DFT results

[r2SCANh] Au2InAlS2Se2 (C2), (010) plane strained biaxially by -2%: calculated Eg = 2.65 eV
[r2SCAN+SOC] PtAl7 intermetallic (Fm-3m): atomic volume = 15.3 Å^3/atom